{"compound": "KNaRb2Se2", "space_group": "P4mm, tetragonal", "method": "DFT (r2SCAN)", "median energy of the optical transitions [eV]": 5.477}
{"compound": "K2Cs2SSe", "space_group": "P4mm, tetragonal", "method": "AK13", "median energy of the optical transitions [eV]": 7.808}
{"compound": "LiRbHgTe", "space_group": "F-43m, cubic", "method": "HSE06+BSE", "median energy of the optical transitions [eV]": 2.656}
{"compound": "RbK2CuSe2", "space_group": "I4/mmm", "method": "HSE06+BSE", "median energy of the optical transitions [eV]": 4.876}
{"compound": "BiVO4", "space_group": "C2, monoclinic", "method": "DFT-PBEsol", "median energy of the optical transitions [eV]": 5.978}
{"compound": "Na2HgTe2", "space_group": "I4/mmm, tetragonal", "method": "DFT-PBEsol", "median energy of the optical transitions [eV]": 4.039}
{"compound": "Li2TiTeO6", "space_group": "Fm-3m", "method": "mBJ", "median energy of the optical transitions [eV]": 7.440}
{"compound": "β-BeO", "method": "DFT-PBEsol", "median energy of the optical transitions [eV]": 13.69}
{"compound": "YRbO2", "space_group": "R-3m", "method": "DFT (r2SCAN)", "median energy of the optical transitions [eV]": 9.139}
{"compound": "AlSb2O4Br", "space_group": "P4/mmm, tetragonal", "method": "r2SCAN+D4", "median energy of the optical transitions [eV]": 6.150}
{"compound": "KCaSb", "space_group": "P4/nmm, tetragonal", "method": "MVS", "median energy of the optical transitions [eV]": 4.292}
{"compound": "Rb2NaScCl6", "space_group": "Fm-3m, cubic", "system": "using the Rb2NaAlCl6 cell parameters", "method": "hybrid DFT (HSE06)", "remark": "doubtful: two programs disagree under PBEsol", "median energy of the optical transitions [eV]": 11.38}
{"compound": "NaIO3", "space_group": "Pmn21", "method": "DFT (r2SCAN)", "median energy of the optical transitions [eV]": 6.988}
{"compound": "SnCdSe2", "space_group": "Pmmn", "method": "DFT (r2SCAN)", "median energy of the optical transitions [eV]": 2.809}
{"compound": "Sr2AlNbO6", "space_group": "Fm-3m, cubic", "method": "DFT (r2SCAN)", "median energy of the optical transitions [eV]": 9.178}
{"compound": "SrHgF4", "space_group": "P4/mmm, tetragonal", "system": "using the CaHgF4 cell parameters", "method": "DFT-PBEsol", "median energy of the optical transitions [eV]": 11.77}
{"compound": "Rb2CsIrO6", "space_group": "Fm-3m", "method": "mBJ", "median energy of the optical transitions [eV]": 2.260}
{"compound": "Rb2NaIrO6", "space_group": "Fm-3m", "method": "DFT-PBEsol", "remark": "doubtful: two programs disagree under PBEsol", "median energy of the optical transitions [eV]": 1.805}
{"compound": "Cs2TiTeO6", "space_group": "Fm-3m", "method": "DFT-PBEsol", "remark": "doubtful: two programs disagree under PBEsol", "median energy of the optical transitions [eV]": 4.412}
{"compound": "GaBiTe2", "space_group": "R-3m, rhombohedral", "method": "DFT (LDA)", "median energy of the optical transitions [eV]": 1.258}
{"compound": "RbNa2CuSe2", "space_group": "I4mm, tetragonal", "method": "DFT-PBEsol", "median energy of the optical transitions [eV]": 5.027}
{"compound": "BiTaO4", "space_group": "C2, monoclinic", "method": "DFT-PBEsol", "median energy of the optical transitions [eV]": 5.746}
{"compound": "ScSeCl", "space_group": "F-43m, cubic", "method": "AM05", "median energy of the optical transitions [eV]": 3.681}
{"compound": "LiSrP", "space_group": "P63/mmc, hexagonal", "method": "mBJ", "median energy of the optical transitions [eV]": 4.680}